Simulation summary

LuSi in Cmcm by r2SCAN => mass per unit volume 8.501 g/cm³, ⟨dNN⟩ 2.668 Å, a-axis lattice constant 4.136 Å, cell length b 10.23 Å, lattice parameter c 3.749 Å, average of the 7 shortest interatomic distances from the Lu site 2.917 Å [measured: density = 8.461 g/cm³ (X-ray), a = 4.15, c = 3.75 Å (on the paper's own axes)]
In4N3Sb in Pm by r2SCAN => mass per unit volume 6.664 g/cm³, ⟨dNN⟩ 2.250 Å, a-axis lattice constant 6.235 Å, cell length b 3.687 Å, lattice parameter c 6.756 Å, angle between the a and c axes of the conventional cell 91.23 degrees
AsCs2Mg4Na2P3 in I4mm by r2SCAN => mass per unit volume 2.872 g/cm³, ⟨dNN⟩ 2.877 Å, a-axis lattice constant 6.222 Å, lattice parameter c 17.23 Å, average bond length from P to its 4 closest atoms 2.600 Å, average bond length from As to its 4 closest atoms 2.750 Å
Cu2In2SeSTe2 in C2 by r2SCAN => mass per unit volume 5.675 g/cm³, ⟨dNN⟩ 2.453 Å, a-axis lattice constant 13.31 Å, cell length b 5.942 Å, lattice parameter c 5.982 Å, angle between the a and c axes of the conventional cell 116.6 degrees
Cu2Ge4SbAs5 in Cm by r2SCAN => mass per unit volume 5.507 g/cm³, ⟨dNN⟩ 2.396 Å, a-axis lattice constant 6.977 Å, cell length b 12.03 Å, lattice parameter c 6.977 Å, angle between the a and c axes of the conventional cell 109.8 degrees
K2Na2ZrS3Se in Cm by r2SCAN => mass per unit volume 2.036 g/cm³, ⟨dNN⟩ 2.675 Å, a-axis lattice constant 9.851 Å, cell length b 9.706 Å, lattice parameter c 8.182 Å, angle between the a and c axes of the conventional cell 125.5 degrees
Ba2SrCaO4 in P2/m by r2SCAN => mass per unit volume 5.301 g/cm³, ⟨dNN⟩ 2.579 Å, a-axis lattice constant 6.422 Å, cell length b 3.711 Å, lattice parameter c 6.491 Å, angle between the a and c axes of the conventional cell 109.2 degrees
CaH2MgN2 in Pnnm by HSE06 => mass per unit volume 2.776 g/cm³, ⟨dNN⟩ 1.457 Å, a-axis lattice constant 5.387 Å, cell length b 6.021 Å, lattice parameter c 3.483 Å, average bond length from Mg to its 4 closest atoms 2.300 Å
Hf2PtS2Se4 in P3m1 by rVV10 => mass per unit volume 7.292 g/cm³, ⟨dNN⟩ 2.602 Å, a-axis lattice constant 3.738 Å, lattice parameter c 17.54 Å, average of the 6 shortest interatomic distances from the Hf site 2.667 Å
Ag2Cu6IrPt in Pm by r2SCAN => mass per unit volume 12.15 g/cm³, ⟨dNN⟩ 2.584 Å, a-axis lattice constant 4.691 Å, cell length b 2.679 Å, lattice parameter c 10.82 Å, angle between the a and c axes of the conventional cell 98.50 degrees
PbSbSc2 in R-3m by r2SCAN => mass per unit volume 6.692 g/cm³, ⟨dNN⟩ 2.937 Å, a-axis lattice constant 4.034 Å, lattice parameter c 22.12 Å, average of the 6 shortest interatomic distances from the Pb site 3.042 Å
rubidium tetrafluoroaurate (RbAuF4) in Immm by r2SCAN => mass per unit volume 5.830 g/cm³, cell length b 6.492 Å, lattice parameter c 12.11 Å, average bond length from Rb to its 12 closest atoms 3.062 Å [measured: RbAuF4 (KBrF4 type, I4/mcm): density = 5.25 g/cm³ (powder, X-ray density)]
AsPZn in Cm by PBEsol => mass per unit volume 5.527 g/cm³, ⟨dNN⟩ 2.517 Å, a-axis lattice constant 5.983 Å, cell length b 3.442 Å, lattice parameter c 5.364 Å, angle between the a and c axes of the conventional cell 111.3 degrees
CdCsKO2 in C2/m by r2SCAN => mass per unit volume 4.533 g/cm³, ⟨dNN⟩ 2.374 Å, a-axis lattice constant 13.65 Å, cell length b 3.755 Å, lattice parameter c 9.628 Å, angle between the a and c axes of the conventional cell 110.0 degrees
Ir3Mg in Cmmm by r2SCAN => mass per unit volume 17.31 g/cm³, ⟨dNN⟩ 2.731 Å, a-axis lattice constant 5.462 Å, cell length b 7.718 Å, lattice parameter c 2.735 Å, average of the 12 shortest interatomic distances from the Mg site 2.732 Å
C2YZr in P4/mmm by r2SCAN => mass per unit volume 5.841 g/cm³, ⟨dNN⟩ 2.437 Å, a-axis lattice constant 3.446 Å, lattice parameter c 4.887 Å, average of the 6 shortest interatomic distances from the C site 2.439 Å